First-principles data

Compound  Case  Functional  Remark  Result
clean Ru(0001)  reaction Hf(NMe2)4 → Hf(NMe2)3* + NMe2* (Hf(NMe2)4 = tetrakis(dimethylamido)hafnium) at a full inhibitor layer of butyltrihydroxysilane (bound by Si(nBu)(OH)3 → SiC4H11O3* + ½ H2; 5.1 per nm²), less one molecule per cell,, 1.57 nm² slab cell, gas phase at 10 Pa  transition-state theory on optB88-vdW//r2SCAN+rVV10  not checked against measurements; from a constrained structure, not a true saddle; the final products' energy is unknown; the reference layer relaxed to a lower form; with estimated vibrations  log10 of the net rate per site in s⁻¹, ignoring competing reactions (150 °C) -47.4; log10 of the net rate per site in s⁻¹, ignoring competing reactions (250 °C) -39.6; log10 of the net rate per site in s⁻¹, ignoring competing reactions (350 °C) -34.3
monoclinic HfO₂(1̄11) hydroxylated to 2.3 OH/nm² at terminal sites and 2.3 OH/nm² at bridging sites  reaction O-H* + MoO2Cl2 → O-MoO2Cl* + HCl at a full inhibitor layer of (dimethylamino)trimethylsilane (bound by SiMe3(NMe2) + H* → SiC3H9* + C2H7N; 3.1 per nm²), less one molecule per cell,, 1.31 nm² slab cell, gas phase at 10 Pa  transition-state theory on r2SCAN+rVV10  not checked against measurements; a lower path may exist; from a constrained structure, not a true saddle; the reference layer relaxed to a lower form; the top may be a constrained point on the way into the layer; with estimated vibrations  log10 of the net rate per site in s⁻¹, ignoring competing reactions (250 °C) -5.8; log10 of the net rate per site in s⁻¹, ignoring competing reactions (400 °C) -1.7; log10 of the net rate per site in s⁻¹, ignoring competing reactions (550 °C) -0.2
clean Pt(111)  (1,3-cyclohexadiene)(p-cymene)ruthenium adsorbed, surface cell area 1.07 nm²  transition-state theory on optB88-vdW//r2SCAN+rVV10  not checked against measurements; crowded by its periodic images; its electronic state is in doubt; the adsorbed molecule has a nearly broken bond  Arrhenius activation energy of molecular desorption (250 °C) 2.87 eV; log10 of the rate constant of molecular desorption in s⁻¹ (150 °C) -13.8; log10 of the rate constant of molecular desorption in s⁻¹ (250 °C) -7.2; log10 of the rate constant of molecular desorption in s⁻¹ (350 °C) -2.8; log10 of the rate constant of molecular desorption in s⁻¹ (450 °C) 0.3
Mo(110), with half a layer of O in threefold hollows (2×1)  tricarbonyl(trimethylenemethane)ruthenium adsorbed on a full inhibitor layer of (dimethylamino)trimethylsilane (bound by SiMe3(NMe2) → SiC3H9* + C2H6N*; 1.1 per nm²), 1.82 nm² cell  rev-vdW-DF2//r2SCAN+rVV10  not checked against measurements  molecular adsorption energy (negative if bound) -0.55 eV
TiN(100) (clean surface)  MoCl5 adsorbed on a full inhibitor layer of CF3C2H4SH (bound by CF3C2H4SH → C3H4SF3* + ½ H2; 5.6 per nm²), less one molecule per cell,, surface cell area 1.78 nm²  transition-state theory on r2SCAN+rVV10  not checked against measurements; its electronic state is in doubt; with estimated vibrations  log10 of the rate constant of molecular desorption in s⁻¹ (250 °C) 12.5
clean a-Al₂O₃ surface  reaction [C6H5N]H* + Ru(EtCp)2 → [C6H5N]Ru(EtCp)* + EtCpH (Ru(EtCp)2 = bis(ethylcyclopentadienyl)ruthenium) at a full inhibitor layer of aniline (bound by aniline → C6H6N* + H*; 2.7 per nm²), less one molecule per cell,, surface cell area 1.11 nm²  rev-vdW-DF2//r2SCAN+rVV10  not checked against measurements; crowded by its periodic images; one patch of a glass that a learned potential made  activation barrier (from the adsorbed state) 3.67 eV
F-terminated amorphous SiO₂ (4.1 F nm⁻²)  reaction MoOCl4 → MoOCl3* + Cl*, surface cell area 1.45 nm²  rev-vdW-DF2//r2SCAN+rVV10  not checked against measurements; one patch of a glass that a learned potential made; the slab has a lower form  reaction energy (from the separated reactants to the adsorbed products) -0.79 eV
clean W(110)  H2 adsorbed on a full inhibitor layer of C6H6 (bound by C6H6 → C6H5* + ½ H2; 2.7 per nm²), surface cell area 1.48 nm²  r2SCAN+rVV10  -  shortest distance from the molecule's H to the surface's H 2.37 Å; net Bader charge of the adsorbed molecule 0.00 e
wurtzite CoO(0001) with 5.7 bridging OH per nm² (a model of cobalt's native oxide)  reaction Ru(tmm)(CO)3 → Ru(tmm)(CO)2* + CO (Ru(tmm)(CO)3 = tricarbonyl(trimethylenemethane)ruthenium) at a full inhibitor layer of aniline (bound by aniline + OH* → C6H6N* + H2O; 3.6 per nm²), less one molecule per cell,, 1.40 nm² cell  rev-vdW-DF2//r2SCAN+rVV10  not checked against measurements; from a constrained structure, not a true saddle; this method nearly closes the oxide's gap  transition-state energy (relative to the separated reactants) 0.61 eV; activation barrier (from the adsorbed state) 1.19 eV; shift of the transition-state energy by the inhibitor (inhibited less uninhibited surface, each at its best site) -0.29 eV
β-Si3N4(0001) with 6.0 OH and 6.0 NH per nm², carrying the product of Ru(chd)(CO)3 → Ru(chd)(CO)2* + CO  reaction Ru(chd)(CO)2* + H2 → Ru(chd)(CO)2(H2) (which leaves the surface), 1.50 nm² cell  optB88-vdW//r2SCAN+rVV10  not checked against measurements; the reference surface relaxed to a lower form; the slab has a lower form  activation barrier (from the adsorbed state) 0.43 eV; transition-state energy (relative to the separated reactants) 0.33 eV; reaction energy (from the separated reactants to the adsorbed products) -0.14 eV; reaction energy (from the separated reactants to the separated products) 0.51 eV; desorption energy of the gaseous product 0.65 eV
bare Cu(111)  reaction [C2H3O2]* + CoCp(CO)2 → [C2H3O2]Co(C5H5)(CO)* + CO (CoCp(CO)2 = dicarbonyl(cyclopentadienyl)cobalt) at a full inhibitor layer of acetic acid (bound by AcOH → C2H3O2* + ½ H2; 6.7 per nm²), 1.48 nm² cell, gas at 10 Pa  transition-state theory on r2SCAN+rVV10  not checked against measurements; its electronic state is in doubt; with estimated vibrations  log10 of the net rate per site in s⁻¹, ignoring competing reactions (150 °C) -16.3; log10 of the net rate per site in s⁻¹, ignoring competing reactions (250 °C) -13.3; log10 of the net rate per site in s⁻¹, ignoring competing reactions (350 °C) -11.2
(NH₂ + H)/Si(100)-(2×1) (1 NH₂ and 1 H per dimer, all NH₂ on the same side of the row)  reaction Si-H* + MoCl5 → Si-Cl* + MoHCl4, 1.18 nm² slab cell, gas phase at 10 Pa  transition-state theory on rev-vdW-DF2//r2SCAN+rVV10  this method missed its lab check on sticking probabilities; includes a rearrangement of the surface; the adsorbed molecule has a nearly broken bond; with estimated vibrations  log10 of the rate constant of the reaction from the adsorbed state in s⁻¹ (250 °C) 1.8